Compound  Symmetry  Case  Method  Remark  Surface energy per unit area [J/m2]  observed
rutile MgF2  P42/mnm  (110) surface, 9.8 Å film  PET-MAD-S 1.6 (machine-learned potential)  -  0.80  -
monoclinic CoMoGe₂(100) surface  P2₁, #4  9.6-Å-thick slab  PET-OMat-S (machine-learned potential)  -  1.75  -
cubic MnTe(110) surface  Fm3̄m, #225  5.9-Å-thick slab  DFT (PBEsol)  not the ground state  0.70  -
trigonal Ga₂AlP₂As(112̄0) surface  P3m1, #156  3.9-Å-thick slab  DFT (r2SCAN)  -  0.69  -
Li3PS2Se2  Fmm2  (110) surface, 11.6 Å film  DFT (PBE)  -  0.30  -
tetragonal Hg₄ZnTe₅(100) surface  I4̄m2, #119  9.3-Å-thick slab  DFT (LDA)  doubtful: it includes the strain energy of another functional's geometry  0.27  -
rocksalt HfC(001) surface  -  9.3-Å-thick slab  DFT (PBE)  -  1.75  HfC (phase not stated): mean surface energy 1.825 J/m² (1773 K, multiphase equilibrium)
trigonal Mg₃SSe₂(101̄0) surface  P3̄m1, #164  9.8-Å-thick slab  DFT (LDA)  doubtful: it includes the strain energy of another functional's geometry  1.25  -
orthorhombic NbMo(010) surface  Cmmm, #65  4.5-Å-thick slab  PET-OMat-S (machine-learned potential)  -  2.37  -
orthorhombic In₂Ga₃As₅(100) surface  Imm2, #44  6.3-Å-thick slab  MACE-MPA-0 (machine-learned potential)  -  0.51  -
trigonal SrZn₂Sb₂(112̄0) surface  P3̄m1, #164  6.8-Å-thick slab  PET-OMat-S (machine-learned potential)  -  0.38  -
monoclinic TaW(100) surface  C2/m, #12  11.2-Å-thick slab  DFT (r2SCAN)  doubtful: it includes the strain energy of another functional's geometry  3.65  -